Computed values

Calculations on Ca3Hf2TaN6 [C2/m] with PBEsol (remark: doubtful: it relaxed to a cell whose proportions differ from the given one's by over 8%) yield a density of states within about 0.4 eV of the Fermi level of 0.154 states/eV per atom. With r2SCAN+rVV10, we obtain for Sr4Mg2In6Al7Cd [P-42m, No. 111] (far configuration) a density of states within about 0.4 eV of the Fermi level of 0.255 states/eV per atom. With HSE06, we obtain for selenium incorporated on the phosphorus sublattice (next to 2 Al and 2 In) in In2Al4N3P3 [Cm, No. 8] (16.7% Se doping) a density of states within about 0.4 eV of the Fermi level of 0.110 states/eV per atom. With rVV10, we obtain for phosphorus incorporated on the sulfur sublattice (site 7 of 10) in Ta3NbMoS10 [Cm, No. 8] (site fraction 1/30) (remark: doubtful: the average over energy may be far from the value at the Fermi level itself, and can even change the other way) a density of states within about 0.4 eV of the Fermi level of 0.560 states/eV per atom. With r2SCAN, we obtain for Zr3VMo2Ge4 [Amm2, No. 38] a density of states within about 0.4 eV of the Fermi level of 0.545 states/eV per atom, a shear modulus (Hill average) of 94.88 GPa, a Young's modulus (Hill average) of 239.1 GPa, an energy of mixing from V2MoGe2 and Zr2MoGe2 in the P4/mbm structure of 39.32 meV/atom, a Poisson's ratio (Hill average) of 0.260 and a longitudinal speed of sound in a polycrystal of 6.100 km/s. Calculations on RuCoAl [F-43m, No. 216] with r2SCAN+rVV10 yield a density of states within about 0.4 eV of the Fermi level of 0.613 states/eV per atom, a spin polarisation near the Fermi level of -38.12 % and a largest spin moment on one atom of 2.060 μB. With r2SCAN, we obtain for rhenium at a substitutional site in fcc Ir (3.7% Re doping) (remark: doubtful) a density of states within about 0.4 eV of the Fermi level of 0.766 states/eV per atom. Calculations on a neutral vanadium antisite on the phosphorus site in V5B2P [I4/mcm, No. 140] (simulation box of 32 atoms) with N12 yield a density of states within about 0.4 eV of the Fermi level of 0.551 states/eV per atom. Calculations on ordered Zr0.5Ti2.5Sn [Pmm2, No. 25] with vdW-DF-cx yield a density of states within about 0.4 eV of the Fermi level of 1.111 states/eV per atom. Calculations on lead incorporated on the cobalt sublattice in full-Heusler Co2FeAl (site fraction 1/16) with MGGAC yield a density of states within about 0.4 eV of the Fermi level of 0.261 states/eV per atom, a spin polarisation near the Fermi level of 16.70 % and a largest spin moment on one atom of 3.071 μB. Calculations on magnesium incorporated on the indium sublattice (6-fold site) in In7Sn3 [P63mc, No. 186] (site fraction 1/28) with LDA yield a density of states within about 0.4 eV of the Fermi level of 0.494 states/eV per atom. With vdW-DF2, we obtain for La2Ir3CoSi4 [P-4m2, No. 115] a density of states within about 0.4 eV of the Fermi level of 0.515 states/eV per atom.